Calculated properties

| compound | symmetry | system | functional | remark | result |
|---|---|---|---|---|---|
| BaCaTi2O6 | Fm-3m, No. 225 | biaxially strained by +0.75% in the (111) plane | PBEsol | doubtful: the result may have an error that comes from the set-up or the analysis | reciprocal of the direction-averaged inverse hole effective mass 1.181 m₀ |
| WMoN2 | P-3m1, No. 164 | biaxially strained by +0.8% in the (0001) plane | PBEsol | - | atomic volume 10.0 Å^3/atom |
| Mg5SSe3Te | Imm2, No. 44 | - | PET-OMat-S (machine-learned potential) | - | bulk modulus 44 GPa |
| AgPtAu2 | P-6m2, No. 187 | - | EAM (force field) | - | bulk modulus 150 GPa |
| Sc2AgTiN4 | P-6m2, No. 187 | biaxially strained by -0.5% in the (0001) plane | PBE | - | atomic volume 13.1 Å^3/atom |
| HfZr4O10 | R-3m, No. 166 | at p = 9 GPa | PBE | - | (V − V_0)/V_0 -3.436 % |
| AgAlHf2O6 | P4/mmm, No. 123 | - | PBE | - | theoretical band gap E_g 0.00 eV |
| InGaN2 | P-4m2 | - | LDA | - | reciprocal of the direction-averaged inverse hole effective mass 0.168 m₀ |
| MgGeO2 | P4mm | - | vdW-DF-cx | - | atomic volume 15.0 Å^3/atom |
| GaAlNAs | P3m1, No. 156 | - | PBEsol | without LO-TO splitting | highest optical phonon frequency at Γ 657 cm-1 |
| KLuSTe | R3m, No. 160 | - | PET-OMat-S (machine-learned potential) | - | heat of formation -1.58 eV/atom |
| ZnSnO2 | P4mm, No. 99 | - | HSE06@PBE | - | theoretical lowest direct bandgap 2.434 eV |